DFT results

r²SCAN+rVV10 gives the (100) surface plane of BaPbTi2O6 (Amm2) a specific surface energy of 1.16 J m-2.